[HSE06] Ga3AlCO4 (Cc) (remark: doubtful: it includes the strain energy of another functional's geometry): ΔE_mix vs. Cmc21 Al4CO4 and Cmc21 Ga4CO4 = 3.358 meV per atom